* Si diffusion along the Σ13 symmetric tilt grain boundary of bcc Mo with boundary plane (510) and tilt axis [001]: RPBE (remark: the same calculation in r2SCAN missed its lab check; may depend on the cell's width) activation energy for migration of the Si interstitial or interstitialcy along [15̄0] 3.98 eV